{"compound": "Ta2WNbS3Te3Se2", "space_group": "P3m1, trigonal", "system": "-3% biaxial strain parallel to (0001)", "method": "rVV10", "DOS near EF (about ±0.4 eV) [states/eV per atom]": 0.695, "half-trace of the in-plane stress tensor (compression negative) [GPa]": -5.209}